First-principles data

formula & space group & system & theory & median of the energy distribution of optical transitions [eV] & strain energy per atom [meV/atom] & τ [GPa] \\
\hline
ilmenite-type ZnSnO3 & R-3 & +2.25% shear strain between [11-20] and [0001] & PBEsol & 7.977 & 0.521 & 0.663 \\